DFT results

Calculations on Bi7AlV24O72 (C2, no. 5) with HSE06 yield a computed least direct gap of 3.71 eV and a computed band gap with spin-orbit coupling of 3.53 eV.
Calculations on Rb3InS3 (C2/m) with HSE06 yield a computed least direct gap of 3.39 eV, a computed band gap with spin-orbit coupling of 3.35 eV, a density of 3.21 g/cm³ and an energy above competing phases of -39 meV/atom.
Calculations on ordered Mg0.75Zn0.25S (Pmn21, no. 31) with r2SCANh yield a computed least direct gap of 4.37 eV, a density of 2.53 g/cm³ and an energy above competing phases of 26 meV/atom.
Calculations on YSb3Se6 (R3m, no. 160) with HSE06 yield a computed least direct gap of 0.84 eV and a computed band gap with spin-orbit coupling of 0.72 eV.
With HSE06, we obtain for ordered Mg0.5Zn0.5S (P-4m2, no. 115) a computed least direct gap of 3.81 eV.
Calculations on La2HfO5 (Pnma, no. 62) with HSE06 yield a computed least direct gap of 5.62 eV and a computed band gap with spin-orbit coupling of 5.56 eV.
With r2SCAN, we obtain for Mg2ZnS3 (Cmc21, no. 36) a computed least direct gap of 3.70 eV.
With HSE06, we obtain for gadolinium oxytelluride (I4/mmm, no. 139) a computed least direct gap of 2.33 eV.
With HSE06, we obtain for Bi2Si2O7 (P21/c) a computed least direct gap of 3.96 eV and a computed band gap with spin-orbit coupling of 3.48 eV.
With HSE06, we obtain for CaMgTe2O8 (P2/c, no. 13) a computed least direct gap of 4.06 eV.
With HSE06, we obtain for Cu2HgSnTe3S (Cm, no. 8) a computed least direct gap of 0.43 eV and a computed band gap with spin-orbit coupling of 0.23 eV.
Calculations on ZnIn2SnSb4 (I-42m, no. 121) with HSE06+D3 yield a computed least direct gap of 0.63 eV, a computed band gap with spin-orbit coupling of 0.37 eV, a density of 5.89 g/cm³ and an energy above competing phases of 5 meV/atom.
With HSE06, we obtain for AgAlO2 (P63/mmc) a computed least direct gap of 4.08 eV and a computed band gap with spin-orbit coupling of 2.87 eV. Measurements on AgAlO2 (β, cristobalite type) find a band gap of 2.83 eV.
Calculations on Ba2LuSbO6 (Fm-3m) with HSE06 yield a computed least direct gap of 5.46 eV.
Calculations on calcium orthostannate (Pbam, no. 55) with PBEsol yield a computed least direct gap of 2.88 eV. When it is measured, the band gap is 5.05 eV.
Calculations on K3InP2 (Ibam, no. 72) with r2SCAN yield a computed least direct gap of 1.23 eV.